- Pb<sub>2</sub>Pt<sub>6</sub>P in I4/mmm, no. 139: PBE magnetization M 0.00 μB/atom
- Al<sub>3</sub>La<sub>2</sub>Si in Pmm2, no. 25: r2SCAN magnetization M 0.00 μB/atom
- AuPdLa<sub>2</sub> in P2<sub>1</sub>/m, no. 11: r2SCAN magnetization M 0.00 μB/atom
- SnTi<sub>2</sub>PbO<sub>6</sub> in P1, no. 1: r2SCAN+rVV10 magnetization M 0.00 μB/atom